With DFT-r2SCAN, we obtain for shirokshinite (KNaMg2Si4O10F2) an electric field gradient Vzz at Si of -2.52 ×10²¹ V/m², a η of the EFG at Si of 0.11, an electric field gradient Vzz at F of -1.95 ×10²¹ V/m² and a η of the EFG at F of 0.41.